{"formula": "amorphous SiBCN with 8% H (modelled as Si28B24N54C8H10)", "case": "reaction Si-C + CH3OH → Si-OCH3 + H-C of one molecule with one Si-C bond, at one 1.82 Å bond picked for a low transition state, with the attacked Si bonded to 3 N and 1 C, and the leaving C to 1 B and 2 Si at angles of 106° and 133° to the bond", "xc": "r2SCAN+rVV10", "remark": "barely checked against measurements; the glass is a bond-switching model; other bonds change too; this glass's gap and easiest reactions may be those of defects; probably about 0.2 eV too low, to judge by coupled cluster on molecules; the attacked bond doesn't fully break; counted from a lower form of the glass", "saddle-point energy (isolated molecule + pristine glass taken as zero) [eV]": -0.08}
{"formula": "F transfer from Al(N(CH₃)₂)3F* to the Al/Ru-terminated RuAl(110) surface to give Al(N(CH₃)₂)3* and F*", "xc": "rev-vdW-DF2", "remark": "this method missed its lab check; a much lower path may exist", "E_TS − E_IS, with the adsorbed reactant as initial state [eV]": 1.15}
{"formula": "monoclinic HfO₂ (-111) surface, originally unterminated, in which S replaces O at 3.1 per square nanometre", "case": "recoil ejection of HfS from the surface, kick along the outward normal to the group HfS as a whole with ligands that it shared with its neighbours, which has 4 Hf-O, 1 Hf-S and 1 S-Hf bonds to the surface and whose Hf lies 1.48 Å below the highest atom, 1.31 nm² cell at 0 K", "xc": "HSE06 on r2SCAN geometries", "remark": "not checked against measurements", "frozen-fragment dissociation energy for loss of neutral HfS [eV]": 17.69}
{"formula": "amorphous In-Zn oxide (In:Zn = 1:1)", "case": "In atom (bonded to 5 O; 2.56 Å from the defect) at interstitial H (charge +1; as a hydroxyl; nearest metals Zn at 2.5 Å, Zn at 2.5 Å, In at 2.6 Å, Zn at 2.9 Å and Zn at 2.9 Å)", "xc": "HSE06 on r2SCAN geometries", "remark": "such values missed their lab check, which had only other elements; a learned potential made the glass; the sign means little, as η is near 1", "¹¹⁵In nuclear quadrupole coupling constant (C_Q) [MHz]": -250}
{"formula": "HCl/anatase-TiO₂(001) (coverage 0.8 nm⁻², clean starting surface)", "case": "1.28 nm² cell", "xc": "r2SCAN+rVV10", "remark": "a rebuilt layer, which a real surface needn't reach; the starting surface has a lower form", "n_bb,broken per simulation cell": 1}
{"formula": "SiH₃N(CH₃)₂(ad) → SiH₂N(CH₃)₂(ad) + H(ad) on NiSi(111) (Ni/Si-terminated) with dmap precoverage 1.9 nm⁻²", "case": "1.54 nm² cell, dmap: 1-dimethylamino-2-propoxide", "xc": "optB88-vdW//rev-vdW-DF2", "remark": "the same calculation in rev-vdW-DF2 missed its lab check on clean surfaces' barriers; the layer has a lower arrangement that the search missed; it binds differently on the clean surface; the clean surface's cell may differ in width; the clean surface's value is doubtful", "difference in gas-referenced transition-state energy between the covered and clean surfaces (covered − clean) [eV]": 0.21}
{"formula": "a bilayer of PtSSe (Se-Pt-S from the bottom) on GaS in AbbA CaB stacking", "case": "sites lettered from the bottom, anions in capitals, strained to a common lattice", "xc": "optB86b-vdW", "remark": "not checked against measurements", "potential step (top vacuum minus bottom vacuum) [mV]": -774.6, "interlayer shear mode of rigid layers [cm^-1]": 16.4, "layer-breathing phonon frequency with the layers treated as rigid [cm^-1]": 27.9}
{"formula": "K substituted at the Ta position in non-crystalline Ta₃₉Al₁₄N₄₇", "case": "mean over sites", "xc": "r2SCAN", "remark": "not checked against measurements; a learned potential made the glass; other atoms move most in some hops; some hops don't start from their lowest state; some hops differ from the host atom's; only 2 sites gave a value; sites were chosen for an easy hop of the host's atom", "vacancy-hop activation energy relative to Ta self-diffusion (migration barrier difference minus binding energy) [eV]": -0.72}
{"formula": "gas-phase oxidative addition TaHCp2 + GeH4 → TaH2(GeH3)Cp2", "xc": "PBE0-D3(BJ)//ωB97X-D3(BJ)", "remark": "the same calculation in ωB97M-V missed its lab check on transition metals' reaction enthalpies; strong spin-orbit coupling is left out", "heat of reaction ΔH at 298 K [kJ/mol]": -163.0}
{"formula": "bare TiN(100)", "case": "one impact of a neutral 50 eV Ar atom, incident along the normal, aimed at a point 0.1 Å from the middle of the widest gap between the top atoms, on a line that passes 1.40 Å from N at the top and 1.58 Å from N at the top, slab at 0 K, depths below the host's highest atom, negative above it", "xc": "r2SCAN molecular dynamics", "remark": "one trajectory, not a mean", "increase in potential energy at t = 29.7 fs [eV]": 22.42, "increase in potential energy at t = 94.5 fs [eV]": 34.60, "increase in potential energy at t = 137.8 fs [eV]": 21.99, "increase in potential energy at t = 159.8 fs [eV]": 15.44, "increase in potential energy at t = 190.6 fs [eV]": 14.02, "increase in potential energy at t = 232.2 fs [eV]": 15.64}
{"formula": "diamond-cubic Ge", "sg": "Fd-3m, #227", "case": "gallium on a lattice site next to antimony on a lattice site (GaGe–SbGe), at the measured lattice, charge 0, atom: Sb with 1 Ga at 2.61 Å and 3 Ge at 2.61 Å, part of the defect", "xc": "HSE06 ΔSCF on r2SCAN geometries", "remark": "such values missed their lab check, which had only other elements; one k-point can split like atoms by about 0.3 eV", "ΔE_B(Sb 3d) relative to Sb_Ge (q = +1) [eV]": -0.47}
{"formula": "dehydrated amorphous SiO₂ surface exposing strained silicon atoms and bearing 1.4 free OH groups per square nanometer", "case": "C atom (bonded to H and 2 C, and to Si of the surface) of intact adsorbed MgCp2, coverage 0.69 per nm²", "xc": "r2SCAN ΔSCF on r2SCAN+rVV10 geometries", "remark": "not checked against measurements; one small patch, and a learned potential made the glass; the surface is metastable, as it has a lower form; partly dissociated, with a bond stretched by over 18%; at best metastable, as a reacted form is lower", "C 1s binding energy shift relative to C bonded to H, 2 C and Mg in gas-phase MgCp2 [eV]": 0.73, "initial-state component of the C 1s core-level binding energy shift, referenced to C bonded to H, 2 C and Mg in isolated gas-phase MgCp2 [eV]": 1.42, "carbon 1s shift, final-state (screening) part, relative to C bonded to H, 2 C and Mg in gaseous magnesocene [eV]": -0.69}
{"formula": "hydroxylated wurtzite ZnO(0001) surface with 5.6 OH per nm² in bridge sites", "case": "surface Zn atom (bonded to 4 O, and to Cl of the adsorbate; 1.0 Å below the adsorbate-free surface's top heavy atom) beside intact adsorbed BCl3, coverage 0.92 per nm²", "xc": "r2SCAN ΔSCF on r2SCAN+rVV10 geometries", "remark": "its lab check passed, but had no case like this; the slab has an unscreened polarization field; the slab's own field lowers the top's lines by roughly 0.2 eV against the substrate's; its calibration, in a metal, may not carry over; at best metastable, as a reacted form is lower; a bond of the surface opens", "Zn 2p3/2 binding energy (referenced to the vacuum level of the adsorbate-free surface, calibrated to one measured line) [eV]": 1024.13}
{"formula": "amorphous Si2N2O with 1.7 NH2, 3.4 OH and 3.4 NH per nm²", "case": "reaction NH2* + MeOH → OMe* + NH3 (surface group's replacement), 1.18 nm² cell", "xc": "HSE06-D3(BJ)//r2SCAN+rVV10", "remark": "its edge-sharing tetrahedra may be unusually reactive; one patch of a glass that a learned potential made", "computed energy gap of the reacted thin slab including surface states once any gaseous product has left [eV]": 5.26, "vacuum-aligned highest occupied eigenvalue of the slab in the final state without any gas-phase product [eV]": -6.28, "E_LUMO − E_vac of the slab after reaction, with any gaseous byproduct removed [eV]": -1.02}
{"formula": "NbAs", "sg": "I41md", "case": "free-standing 0.68 nm thick (112) film, 6 atomic layers, unlike faces with the top one Nb-terminated, with 3.2 F atoms/nm² adsorbed in an ordered layer on the top face, 300 K, current along [11-1]", "xc": "RPBE on rescaled r2SCAN geometries", "remark": "not checked against measurements; functionals differ widely on its moments; very sensitive to the Fermi level; for the clean film: very sensitive to the Fermi level", "ballistic conductance ratio G/G_clean (same crystallographic direction)": 0.866}
{"formula": "amorphous solid Ti₃₆Al₂₄O₄₀", "case": "melt-quenched", "xc": "r2SCAN on PBEsol geometries", "remark": "its elements have begun to separate, so it may depend on the cell's size; not fully relaxed; a learned potential made the glass", "approximate Ti contribution to the projected density of states at the Fermi level [%]": 91, "approximate Al contribution to the projected density of states at the Fermi level [%]": 3, "approximate O contribution to the projected density of states at the Fermi level [%]": 6}